{"compound": "SrPtGa", "space_group": "P-6m2, No. 187", "system": "(11-20) surface, 4.3 Å thick", "method": "r2SCAN meta-GGA", "γ_surf [J/m2]": 0.82}
{"compound": "TaMn2B4", "space_group": "Immm, No. 71", "system": "(010) surface, 4.7 Å thick", "method": "MACE-MPA-0 (machine-learned potential)", "γ_surf [J/m2]": 3.11}
{"compound": "RbScTe2", "space_group": "P63/mmc, No. 194", "system": "(11-20) surface, 8.5 Å thick", "method": "r2SCAN+D3(BJ)", "γ_surf [J/m2]": 0.47}
{"compound": "BaMgAu", "space_group": "P4/nmm, No. 129", "system": "(101) surface, 7.9 Å thick", "method": "DFT (PBEsol)", "γ_surf [J/m2]": 0.69}
{"compound": "BeCu2I4", "space_group": "I-42m, No. 121", "system": "(101) surface, 10.5 Å thick", "method": "WC", "remark": "doubtful: it includes the strain energy of another functional's geometry", "γ_surf [J/m2]": 0.11}
{"compound": "InSbTe2", "space_group": "R-3m, No. 166", "system": "(10-10) surface, 7.7 Å thick", "method": "optB86b-vdW", "remark": "doubtful: it includes the strain energy of another functional's geometry", "γ_surf [J/m2]": 0.43}
{"compound": "LiCdPSe4", "space_group": "I-4, No. 82", "system": "(100) surface, 15.4 Å thick", "method": "DFT-LDA", "remark": "doubtful: it includes the strain energy of another functional's geometry", "γ_surf [J/m2]": 0.33}
{"compound": "SrPb2Te3", "space_group": "P-3m1, No. 164", "system": "(11-20) surface, 11.5 Å thick", "method": "DFT-LDA", "remark": "doubtful: it includes the strain energy of another functional's geometry", "γ_surf [J/m2]": 0.56}
{"compound": "BaNiCu2", "space_group": "R3m", "system": "(11-20) surface, 8.3 Å film", "method": "HSE06 hybrid DFT", "remark": "doubtful: it includes the strain energy of another functional's geometry", "γ_surf [J/m2]": 0.77}
{"compound": "NbPt6Ni2", "space_group": "C2/m, No. 12", "system": "(100) surface, 11.0 Å thick", "method": "WC", "remark": "doubtful: it includes the strain energy of another functional's geometry", "γ_surf [J/m2]": 2.30}
{"compound": "ScIrGa", "space_group": "P-62m, No. 189", "system": "(10-10) surface, 18.2 Å thick", "method": "r2SCAN+SOC", "γ_surf [J/m2]": 1.75}
{"compound": "LaRhGa", "space_group": "P-62m", "system": "(10-10) surface, 18.4 Å film", "method": "MS-PBEl", "remark": "doubtful: it includes the strain energy of another functional's geometry", "γ_surf [J/m2]": 1.08}
{"compound": "La2NiCuGe2", "space_group": "P-6m2, No. 187", "system": "(11-20) surface, 8.3 Å thick", "method": "r2SCAN meta-GGA", "γ_surf [J/m2]": 1.34}
{"compound": "cubic boron arsenide", "space_group": "F-43m, No. 216", "system": "(110) surface, 22.0 Å thick", "method": "LAK", "remark": "doubtful: it includes the strain energy of another functional's geometry", "γ_surf [J/m2]": 1.62}
{"compound": "BaAgSi", "space_group": "P63/mmc", "system": "(11-20) surface, 6.6 Å film", "method": "r2SCAN+SOC", "γ_surf [J/m2]": 0.79}
{"compound": "Au3Ag4Sn2", "space_group": "C2/m, No. 12", "system": "(001) surface, 16.7 Å thick", "method": "DFT (PBEsol)", "γ_surf [J/m2]": 1.07}